Simulation summary

Mn5FeCo6 (Cmmm), (010) surface, 11.9 Å film by r2SCAN -> magnetic moment per atom 2.4 μ_B/atom
K2UF6 (P-62m), (10-10) surface, 5.7 Å film by HSE06 -> magnetic moment per atom 0.2 μ_B/atom
iron rhodium sulfide (FeRhS<sub>4</sub>) (P2<sub>1</sub>/c), (010) surface plane, slab thickness = 11.0 Å by HSE06 -> magnetic moment per atom 0.2 μ_B/atom
intermetallic Fe<sub>4</sub>Pt<sub>3</sub>Ni (110) (P4/mmm), slab thickness = 5.6 Å by r2SCAN -> magnetic moment per atom 1.8 μ_B/atom
intermetallic TiMnFeCo (F-43m) by PBEsol -> magnetic moment per atom 1.0 μ_B/atom
intermetallic Ir<sub>2</sub>Co<sub>5</sub> (11-20) (R-3m), slab thickness = 5.2 Å by optB88-vdW -> magnetic moment per atom 1.3 μ_B/atom
intermetallic Co<sub>7</sub>Pt (Fm-3m) by PBEsol+SOC -> magnetic moment per atom 1.5 μ_B/atom
VSnS4 (Imma), (110) surface, 7.4 Å film by HSEsol (remark: doubtful) -> magnetic moment per atom 0.1 μ_B/atom
intermetallic FePd<sub>2</sub>Cu, (100)-oriented slab, approximately 8 Å in thickness, {110}-oriented in the parent tetragonal frame, nickel in place of the outermost copper by PBEsol -> magnetic moment per atom 1.1 μ_B/atom
Ba3MnSb2O6 (P-3m1) by r2SCAN -> magnetic moment per atom 0.4 μ_B/atom
ZrTiMnRu (F-43m) by WC -> magnetic moment per atom 0.1 μ_B/atom
intermetallic FePt<sub>2</sub>Ni (C2/m) by HSE12s (remark: doubtful: the cell isn't fully relaxed) -> magnetic moment per atom 1.4 μ_B/atom
gadolinium palladium gallium silicide (GdPd<sub>2</sub>Ga<sub>2</sub>Si) (Cmmm) by SOGGA -> magnetic moment per atom 1.2 μ_B/atom
NbCo2Ni (R-3m) by PBEsol+SOC -> magnetic moment per atom 0.1 μ_B/atom
intermetallic NiPt (001) (I4<sub>1</sub>/amd), slab thickness = 3.8 Å by HSE06 -> magnetic moment per atom 0.7 μ_B/atom
chromium aluminum fluoride (CrAlF<sub>6</sub>) (R-3) by r²SCAN+rVV10 -> magnetic moment per atom 0.4 μ_B/atom
intermetallic CoNi<sub>2</sub> (110) (C2/c), slab thickness = 10.6 Å by HSE06 -> magnetic moment per atom 1.2 μ_B/atom
samarium platinum silicide (SmPtSi) (I4<sub>1</sub>md), (110) surface plane, slab thickness = 5.9 Å by PBEsol -> magnetic moment per atom 1.9 μ_B/atom
intermetallic Co<sub>2</sub>Ni<sub>2</sub>Cu, (10-10)-oriented slab, ~8 Å thick, indexed on the ordered crystal's axes by r2SCAN -> magnetic moment per atom 1.0 μ_B/atom
MgMn2F6 (R-3), (0001) surface, 20.3 Å film by r²SCAN+rVV10 -> magnetic moment per atom 1.1 μ_B/atom
intermetallic RuRh, (10-11)-oriented slab, t<sub>film</sub> ≈ 9 Å, surface ∥ parent {20-21}_hex, Co replacing the outermost Rh by r2SCAN -> magnetic moment per atom 0.3 μ_B/atom
(1 0 0)-oriented CaMnNiP2 surface (No. 119), 3.8 Å slab by PBEsol -> magnetic moment per atom 0.6 μ_B/atom
iron(II) tantalate (C2/m) by SOGGA -> magnetic moment per atom 0.4 μ_B/atom
intermetallic Hf<sub>5</sub>Co<sub>4</sub>Zn (110) (P4/mmm), slab thickness = 4.4 Å by PBEsol -> magnetic moment per atom 0.0 μ_B/atom